Task: estimate the r2SCAN result for rhombohedral HfMgO3 [No. 148].
Answer: calculated maximum bandgap in the neighbourhood of the Fermi energy 5.620 eV and calculated gap between the highest occupied and lowest unoccupied levels 5.620 eV

Q: What does HSE06 give for Rh substituting for In in In2Ge2O7 [Fd-3m] (1 in 8)?
A: The calculated maximum bandgap in the neighbourhood of the Fermi energy is 2.633 eV, the calculated gap between the highest occupied and lowest unoccupied levels is 2.633 eV, the net magnetic moment of the simulation cell (spin only) is 2 μB and the max. atomic spin moment ms is 1.360 μB.
Measurements on undoped In2Ge2O7 (C2/m) find a band gap of 4.43 eV.

Q: What does rev-vdW-DF2 give for oxygen substituting for nitrogen (ON) (next to 4 Al and 2 In) in orthorhombic Al3InSc2N6 [No. 25] (1/24 substitution)?
A: The calculated maximum bandgap in the neighbourhood of the Fermi energy is 1.345 eV and the calculated gap between the highest occupied and lowest unoccupied levels is 0.000 eV.

Q: What does PBEsol give for portlandite CaH2O2?
A: The calculated maximum bandgap in the neighbourhood of the Fermi energy is 4.193 eV and the calculated gap between the highest occupied and lowest unoccupied levels is 4.193 eV.